Crystal & Space group & System & Method & E_bind for In_Ga^0 + Te_As^+ → (In_Ga-Te_As)^+ (energy cost of separating the pair) [eV] \\
\hline
zinc-blende gallium arsenide & #216 & complex formed by an In substitutional on Ga and a Te substitutional on As (InGa–TeAs) & HSE06 & -0.01 \\